LaNi$_4$Si$_2$ [I4/mcm]; DFT-PBEsol; calculated band gap: 0.00 eV
AlCuZr [P-62m], (10-10)-oriented surface, 11.3 Å slab; r²SCAN+D3(BJ)-ATM; work function: 3.54 eV
Br$_2$Cl$_2$Fr$_3$K [Cmmm]; DFT-r2SCAN; elastic Debye temperature: 109.0 K
CrF$_6$Na [Fm-3m], (001)-oriented surface, 8.1 Å slab; DFT-PBEsol; work function: 7.42 eV
S$_3$SbSc$_4$ [P6$_3$/mmc], arsenic substitutional on antimony, on 1 of 6 sublattice sites; DFT-HSE06; substitution energy: -0.92 eV
ordered In$_{0.125}$Ga$_{0.75}$Al$_{0.125}$P [P1], neutral vacant phosphorus site (site 6 of 8), 32-atom cell, chemical potentials of the pure elements; DFT-r2SCAN; formation energy: 2.24 eV
AgAlBaSn$_2$ [C2]; DFT-PBEsol; volume: 26.1 Å³ per atom
Rb2PdN2O4Cl2 [Cmce]; r²SCAN+SOC; calculated smallest direct gap: 2.283 eV
CaSiSr [P31m], neutral nitrogen at an interstitial site, 27-atom cell, chemical potentials of the pure elements; GAM (remark: doubtful: it includes the strain energy of another functional's geometry); formation energy: -0.75 eV
CoFeMnNi [I-4m2], aluminum substitutional on nickel, x_Al = 12.5%; DFT-PBEsol; lattice constant a: 3.469 Å; lattice constant c: 6.966 Å; mean distance from the doped site to its 12 nearest neighbours: 2.495 Å; change in volume per atom: 1.160 %
InS$_4$Sc$_2$ [I4$_1$/amd], selenium substitutional on sulfur, on 1 of 16 sublattice sites; DFT-HSE06; substitution energy: 0.09 eV
Cl$_4$Pa [I4$_1$/amd], (110)-oriented surface, 8.8 Å slab; DFT-HSE06; magnetic moment: 0.20 μB per atom
Cr$_2$GdSi$_2$ [I4/mmm]; rev-vdW-DF2+U; magnetic moment: 1.60 μB per atom
BPd$_3$ [Pnma], cobalt substitutional on palladium (14-fold site), on 1 of 24 sublattice sites; DFT-r2SCAN; density of states within about 0.4 eV of the Fermi level: 0.370 states/eV per atom; spin polarisation near the Fermi level: -4.87 %; net spin moment of the cell: 1.917 μB; largest spin moment on one atom: 1.883 μB
As$_2$BaCaSn [Cmc2$_1$]; DFT-HSE06; volume: 30.4 Å³ per atom
Ba$_2$IrMnO$_6$ [Fm-3m]; r²SCAN+rVV10; density of states within about 0.4 eV of the Fermi level: 0.393 states/eV per atom; spin polarisation near the Fermi level: -23.21 %; largest spin moment on one atom: 3.381 μB
AlCoGd$_3$S$_7$ [P6$_3$], neutral vacant sulfur site (site 3 of 3), 24-atom simulation cell; EV93; net spin moment of the cell: 44 μB; largest spin moment on one atom: 6.743 μB
At$_3$CsK$_2$ [P-3m1], (11-20)-oriented surface, 10.4 Å slab; DFT-HSE06; mean distance to the nearest neighbour: 3.620 Å; distance between the film's outermost nuclei: 8.217 Å; shortest distance between two atoms: 3.533 Å
CoRhTiZn [F-43m]; DFT-r2SCAN; density of states within about 0.4 eV of the Fermi level: 0.266 states/eV per atom
GaO$_4$ScZn [R3m]; DFT-PBEsol; calculated widest gap near the Fermi level: 2.388 eV; calculated gap between filled and empty levels: 2.388 eV
CsNbO$_8$P$_2$ [C2/m], neutral interstitial phosphorus, 36-atom simulation cell; LDA+U; net spin moment of the cell: 0.999 μB; largest spin moment on one atom: 0.322 μB
AgPd$_4$Sn [C2/m]; DFT-PBEsol; formation energy: -0.33 eV per atom
Er [P6$_3$/mmc], (0001)-oriented surface, 8.6 Å slab; MACE-MPA-0 (machine-learned potential); surface energy: 0.06 J/m²
MoTa$_3$W$_3$ [Cm]; PBEsol+DMFT; largest lasting moment of a d shell in the paramagnet: 0.000 μB; largest instantaneous moment of a d shell: 1.736 μB